Calculated properties

PET-OMAD-S (machine-learned potential) run on Rb₂AgRhH₆ in P3̄m1 finished: formation energy = -0.26 eV per atom
PET-OMAD-S+D3(BJ) (machine-learned potential) run on Na₂HgBr₄ in Cmmm finished: formation energy = -1.30 eV per atom